Task: estimate the hybrid DFT (HSE06) result for the complex formed by magnesium at the zinc position and a zinc vacancy defect in wurtzite ZnO (charge 0, spin 1, about C1 symmetry, nucleus: Zn with 4 O at 1.94 to 2.01 Å, 5.31 Å from the atom with the most spin) (remark: the isotropic part lacks core polarization).
Answer: principal ⁶⁷Zn hyperfine value (smallest in size) -7.68 MHz, principal ⁶⁷Zn hyperfine value (middle in size) -8.42 MHz and principal ⁶⁷Zn hyperfine value (largest in size) -10.5 MHz